{"compound": "Ba2 Hf1 Ir1 O6", "space_group": "Fm-3m, cubic", "method": "r²SCAN", "calculated E_gap [eV]": 0.00}
{"compound": "In2 N4 Si1 Zn1", "space_group": "I-42m, tetragonal", "method": "HSE06", "calculated E_gap [eV]": 2.12}
{"compound": "Er2GeO5", "space_group": "P21/c", "method": "HSE06", "remark": "4f levels left out", "calculated E_gap [eV]": 5.60}
{"compound": "rock-salt YN", "space_group": "Fm-3m", "observed": "band gap 1.5 eV", "method": "r²SCAN", "calculated E_gap [eV]": 0.59}